First-principles data

Formula & Symmetry & Case & Method & Result \\
\hline
Ni3In2Bi2 & C2/m & -2.4% biaxial strain in the (010) plane & MACE-MPA-0 (machine-learned potential) & total energy per atom referenced to zero strain 6.358 meV atom⁻¹; average in-plane stress (tensile positive) -2.277 GPa \\
TaHfSe4 & P2/m & - & LDA & theoretical energy band gap 0.00 eV \\
TiNbCu4 & F-43m & +2% biaxial strain in the (001) plane & LDA & cell volume per atom 13.0 Å^3/atom \\
rhombohedral Mg$_2$InGa$_3$O$_8$ & #166 & - & GGA-PBEsol & theoretical energy band gap 2.65 eV \\